Calculated properties

Within GGA-PBEsol, a cubic RhRuTi2(110) slab (Fm-3m, No. 225) (d_slab = 4.3 Å) is found to have a workfunction of 4.31 eV.
Within GGA-PBEsol, a neutral S vacancy (3-fold site) in Pt4PdS8 (R-3m) (26-atom cell) is found to have a N(E) within ~0.4 eV of E_F of 0.345 states/eV per atom.